Simulation summary

detailed balance with unit sticking on optB88-vdW//rev-vdW-DF2 gives C2H6 adsorbed on Rh(211) (remark: the same calculation in rev-vdW-DF2 missed its lab check on binding energies) a lg(k_des/s⁻¹) at T = 200 °C of 10.3, a lg(k_des/s⁻¹) at T = 300 °C of 11.0 and a lg(k_des/s⁻¹) at T = 400 °C of 11.4.
detailed balance with unit sticking on r2SCAN+rVV10//rev-vdW-DF2 predicts that Al/Ni-terminated NiAl(110) with adsorbed NHCHCHNH (remark: the same calculation in rev-vdW-DF2 missed its lab check on binding energies) has a lg(k_des/s⁻¹) at T = 200 °C of -8.1, a lg(k_des/s⁻¹) at T = 300 °C of -3.4 and a lg(k_des/s⁻¹) at T = 400 °C of -0.1.
detailed balance with unit sticking on rev-vdW-DF2 predicts that Ru(cod)(CO)3 adsorbed on Ru(0001) (cod: 1,5-cyclooctadiene) (remark: this method missed its lab check on binding energies; a ligand is bound by another atom than usual) has a lg(k_des/s⁻¹) at T = 200 °C of -23.3, a lg(k_des/s⁻¹) at T = 300 °C of -15.6 and a lg(k_des/s⁻¹) at T = 400 °C of -10.3.
detailed balance with unit sticking on RPBE//rev-vdW-DF2 predicts that SiHF3* on TiSi2(131) (C54 phase, Si/Ti termination, cell with a < b < c) (remark: the same calculation in rev-vdW-DF2 missed its lab check on binding energies; some starts fell apart, so it may be short-lived) has a lg(k_des/s⁻¹) at T = 200 °C of 12.0, a lg(k_des/s⁻¹) at T = 300 °C of 12.7 and a lg(k_des/s⁻¹) at T = 400 °C of 13.2.
detailed balance with unit sticking on rev-vdW-DF2 predicts that NHNH_ads on iridium (211) (remark: this method missed its lab check on binding energies) has a lg(k_des/s⁻¹) at T = 200 °C of -14.3, a lg(k_des/s⁻¹) at T = 300 °C of -8.8 and a lg(k_des/s⁻¹) at T = 400 °C of -5.0.
detailed balance with unit sticking on r2SCAN+rVV10//rev-vdW-DF2 predicts that Al(CH3CH(CH2)CH3)2Cl adsorbed on the Al/Rh-terminated RhAl(110) surface (remark: the same calculation in rev-vdW-DF2 missed its lab check on binding energies; an adsorbate has partly split) has a lg(k_des/s⁻¹) at T = 200 °C of -7.1, a lg(k_des/s⁻¹) at T = 300 °C of -2.6 and a lg(k_des/s⁻¹) at T = 400 °C of 0.6.
detailed balance with unit sticking on optB88-vdW//rev-vdW-DF2 predicts that the C2H6 adsorbate on a Mo/Si-terminated (110) slab of tetragonal MoSi2 (remark: the same calculation in rev-vdW-DF2 missed its lab check on binding energies) has a lg(k_des/s⁻¹) at T = 200 °C of 10.8, a lg(k_des/s⁻¹) at T = 300 °C of 11.4 and a lg(k_des/s⁻¹) at T = 400 °C of 11.8.
detailed balance with unit sticking on r2SCAN+rVV10//rev-vdW-DF2 gives Al(N(CH3)2)2Br adsorbed on the Al-terminated Al3Ti(110) surface (remark: the same calculation in rev-vdW-DF2 missed its lab check on binding energies) a lg(k_des/s⁻¹) at T = 200 °C of -11.6, a lg(k_des/s⁻¹) at T = 300 °C of -6.2 and a lg(k_des/s⁻¹) at T = 400 °C of -2.4.
detailed balance with unit sticking on r2SCAN+rVV10//rev-vdW-DF2 gives SiI3CH2CHCH2 adsorbate on Si-terminated RhSi(011) with the MnP structure (lattice axes b < a < c) (remark: the same calculation in rev-vdW-DF2 missed its lab check on binding energies) a lg(k_des/s⁻¹) at T = 200 °C of 3.0, a lg(k_des/s⁻¹) at T = 300 °C of 6.0 and a lg(k_des/s⁻¹) at T = 400 °C of 8.0.
detailed balance with unit sticking on r2SCAN+rVV10//rev-vdW-DF2 gives AlH2(MeCp) adsorbed on Al/Sc-terminated Al3Sc(111) (remark: the same calculation in rev-vdW-DF2 missed its lab check on binding energies; some starts fell apart, so it may be short-lived) a lg(k_des/s⁻¹) at T = 200 °C of -2.2, a lg(k_des/s⁻¹) at T = 300 °C of 1.3 and a lg(k_des/s⁻¹) at T = 400 °C of 3.7.
detailed balance with unit sticking on RPBE//rev-vdW-DF2 gives HCN adsorbed on Si-terminated tetragonal WSi2(112) (remark: the same calculation in rev-vdW-DF2 missed its lab check on binding energies; the surface itself rearranges) a lg(k_des/s⁻¹) at T = 200 °C of 9.3, a lg(k_des/s⁻¹) at T = 300 °C of 10.8 and a lg(k_des/s⁻¹) at T = 400 °C of 11.7.
detailed balance with unit sticking on RPBE//rev-vdW-DF2 gives Co(CO)4_ads on cobalt (0001) (remark: the same calculation in rev-vdW-DF2 missed its lab check on binding energies; a ligand is bound by another atom than usual) a lg(k_des/s⁻¹) at T = 200 °C of 8.4, a lg(k_des/s⁻¹) at T = 300 °C of 10.4 and a lg(k_des/s⁻¹) at T = 400 °C of 11.8.
detailed balance with unit sticking on optB88-vdW//rev-vdW-DF2 gives AlF3 adsorbed on Al/Co-terminated CoAl(110) (remark: the same calculation in rev-vdW-DF2 missed its lab check on binding energies) a lg(k_des/s⁻¹) at T = 200 °C of -3.0, a lg(k_des/s⁻¹) at T = 300 °C of 0.4 and a lg(k_des/s⁻¹) at T = 400 °C of 2.8.
detailed balance with unit sticking on RPBE//rev-vdW-DF2 gives RuO4* on mixed Ru/Si-terminated RuSi(110) (CsCl structure) (remark: the same calculation in rev-vdW-DF2 missed its lab check on binding energies) a lg(k_des/s⁻¹) at T = 200 °C of -15.5, a lg(k_des/s⁻¹) at T = 300 °C of -9.8 and a lg(k_des/s⁻¹) at T = 400 °C of -5.8.
detailed balance with unit sticking on optB88-vdW//rev-vdW-DF2 gives CH3I adsorbed on Si-terminated NiSi2(111) (remark: the same calculation in rev-vdW-DF2 missed its lab check on binding energies) a lg(k_des/s⁻¹) at T = 200 °C of 10.8, a lg(k_des/s⁻¹) at T = 300 °C of 11.4 and a lg(k_des/s⁻¹) at T = 400 °C of 11.8.
detailed balance with unit sticking on r2SCAN+rVV10//rev-vdW-DF2 predicts that atomic I adsorbed on Cu(111) (remark: the same calculation in rev-vdW-DF2 missed its lab check on binding energies) has a lg(k_des/s⁻¹) at T = 200 °C of -19.0, a lg(k_des/s⁻¹) at T = 300 °C of -13.2 and a lg(k_des/s⁻¹) at T = 400 °C of -9.2.
detailed balance with unit sticking on r2SCAN+rVV10//rev-vdW-DF2 gives Ti(CH3CH(CH3)O)4 adsorbed on Al-terminated γ-TiAl(110) (remark: the same calculation in rev-vdW-DF2 missed its lab check on binding energies; the slab's lower magnetic state isn't used) a lg(k_des/s⁻¹) at T = 200 °C of -14.4, a lg(k_des/s⁻¹) at T = 300 °C of -7.8 and a lg(k_des/s⁻¹) at T = 400 °C of -3.2.
detailed balance with unit sticking on r2SCAN+rVV10//rev-vdW-DF2 gives SiCl2 adsorbed on Ni(111) (remark: the same calculation in rev-vdW-DF2 missed its lab check on binding energies) a lg(k_des/s⁻¹) at T = 200 °C of -17.7, a lg(k_des/s⁻¹) at T = 300 °C of -11.8 and a lg(k_des/s⁻¹) at T = 400 °C of -7.6.
detailed balance with unit sticking on rev-vdW-DF2 predicts that Ni(CH2CHCH2)Cp adsorbed on Ni/Si-terminated NiSi(111) (remark: this method missed its lab check on binding energies) has a lg(k_des/s⁻¹) at T = 200 °C of -1.3, a lg(k_des/s⁻¹) at T = 300 °C of 2.1 and a lg(k_des/s⁻¹) at T = 400 °C of 4.5.
detailed balance with unit sticking on RPBE//rev-vdW-DF2 gives Co/Si-terminated CoSi2(110) with adsorbed C2H4 (remark: the same calculation in rev-vdW-DF2 missed its lab check on binding energies) a lg(k_des/s⁻¹) at T = 200 °C of 8.7, a lg(k_des/s⁻¹) at T = 300 °C of 10.1 and a lg(k_des/s⁻¹) at T = 400 °C of 11.1.
detailed balance with unit sticking on r2SCAN+rVV10//rev-vdW-DF2 predicts that HCHO* on Si-terminated IrSi(011) (setting with b < a < c) (remark: the same calculation in rev-vdW-DF2 missed its lab check on binding energies) has a lg(k_des/s⁻¹) at T = 200 °C of -4.7, a lg(k_des/s⁻¹) at T = 300 °C of -0.9 and a lg(k_des/s⁻¹) at T = 400 °C of 1.8.
detailed balance with unit sticking on optB88-vdW//rev-vdW-DF2 predicts that cyclo[CH2CH2CH2CH2CH2] adsorbed on Mo/N-terminated β-Mo2N(001) (remark: the same calculation in rev-vdW-DF2 missed its lab check on binding energies) has a lg(k_des/s⁻¹) at T = 200 °C of 8.6, a lg(k_des/s⁻¹) at T = 300 °C of 9.8 and a lg(k_des/s⁻¹) at T = 400 °C of 10.7.
detailed balance with unit sticking on r2SCAN+rVV10//rev-vdW-DF2 predicts that CH2NH adsorbed on Si-terminated TaSi2(10-12) (remark: the same calculation in rev-vdW-DF2 missed its lab check on binding energies; the surface itself rearranges) has a lg(k_des/s⁻¹) at T = 200 °C of -5.0, a lg(k_des/s⁻¹) at T = 300 °C of -1.0 and a lg(k_des/s⁻¹) at T = 400 °C of 1.8.
detailed balance with unit sticking on r2SCAN+rVV10//rev-vdW-DF2 predicts that the AlH2(N,N′-dimethylacetamidinato) adsorbate on Al/Ir-terminated IrAl(110) (Me-amd: N,N'-dimethylacetamidinate) (remark: the same calculation in rev-vdW-DF2 missed its lab check on binding energies; a bond is so stretched that an adsorbate may be little more than its pieces) has a lg(k_des/s⁻¹) at T = 200 °C of -29.8, a lg(k_des/s⁻¹) at T = 300 °C of -21.6 and a lg(k_des/s⁻¹) at T = 400 °C of -15.8.